{"compound": "Cu6Si", "space_group": "R-3m", "method": "r2SCAN meta-GGA", "net magnetic moment μ [μB/atom]": 0.00}
{"compound": "KScPt3", "space_group": "P4mm", "method": "r2SCAN+rVV10", "net magnetic moment μ [μB/atom]": 0.00}
{"compound": "Cs2HgCl4", "space_group": "Pnma", "method": "r2SCAN+rVV10", "net magnetic moment μ [μB/atom]": 0.00}
{"compound": "Fe6Ge2P", "space_group": "P-62m", "method": "r2SCAN meta-GGA", "net magnetic moment μ [μB/atom]": 1.41}
{"compound": "Sc4Hf2N5", "space_group": "C2/m", "method": "r2SCAN meta-GGA", "net magnetic moment μ [μB/atom]": 0.00}
{"compound": "La2CBr2", "space_group": "P-3m1", "method": "r2SCAN+D4", "net magnetic moment μ [μB/atom]": 0.00}
{"compound": "Ba8Zr5W2O24", "space_group": "Cmmm", "method": "r2SCAN meta-GGA", "net magnetic moment μ [μB/atom]": 0.00}
{"compound": "TlMg2AlTe4", "space_group": "I-42m", "method": "r2SCAN+rVV10", "net magnetic moment μ [μB/atom]": 0.00}
{"compound": "RbLi2Bi3Se6", "space_group": "C2/m", "method": "r2SCAN+rVV10", "net magnetic moment μ [μB/atom]": 0.00}
{"compound": "Zr2Sb", "space_group": "P6_3/mmc", "method": "r2SCAN meta-GGA", "net magnetic moment μ [μB/atom]": 0.00}
{"compound": "B3 BeTe", "method": "HSE06 hybrid DFT", "net magnetic moment μ [μB/atom]": 0.00}
{"compound": "Ba2HfSnO6", "space_group": "Fm-3m", "method": "r2SCAN+rVV10", "net magnetic moment μ [μB/atom]": 0.00}